Formula & Space group & Theory & Density of states at the Fermi level [per eV per atom] \\
\hline
LiLaPu2N4 & Cmcm & r²SCAN & 0.038 \\
Rh9IrZn2 & P4/mmm, #123 & r²SCAN & 1.03 \\